free pair of neutral helium and scandium atoms, most stable electronic state found, E = 0 for the dissociated atoms
functional: scalar-relativistic r²SCAN
remark: not checked against measurements
interatomic potential energy U(r) at r = 0.6 Å: 78.86 eV
interatomic potential energy U(r) at r = 0.7 Å: 51.03 eV
interatomic potential energy U(r) at r = 0.8 Å: 34.40 eV
interatomic potential energy U(r) at r = 0.9 Å: 23.41 eV
interatomic potential energy U(r) at r = 1 Å: 15.85 eV
interatomic potential energy U(r) at r = 1.1 Å: 10.61 eV

(110) surface of silicon with every outermost atom terminated by a single hydrogen atom, etch step (*Si)(*SiH)SiCl2 + Cl2(g) → (*SiH)SiCl3 + *SiCl (Cl2 breaking the Si-Si back bond; once the site has reacted with 1 HCl), computational cell spanning 1.25 nm² in the surface plane
functional: HSE06-D3(BJ)//r²SCAN+rVV10 with a ωB97M-V cluster correction
remark: r2SCAN+rVV10 missed its lab check on barriers; a lower path may exist
E_a (from the adsorbed state): 1.37 eV
transition-state energy relative to the separated reactants: 1.13 eV
E_a,rev: 5.53 eV
overall barrier height (largest energy of any state relative to any preceding state): 1.37 eV

aluminum (#225), boron atoms inserted at random interstitial positions, c = 2.9/100 per lattice site
functional: DFT-PBEsol
DOS at E_F: 0.40 states/(eV atom)

the gas-phase reaction In(OiPr)3 → In(OiPr)2 + OiPr
functional: a collision-limit estimate on PBE0-D3(BJ)
remark: not checked against measurements
common logarithm of an upper bound on the high-pressure-limit rate constant in s⁻¹ at 200 °C: -10.3
common logarithm of an upper bound on the high-pressure-limit rate constant in s⁻¹ at 300 °C: -4.9
common logarithm of an upper bound on the high-pressure-limit rate constant in s⁻¹ at 400 °C: -1.0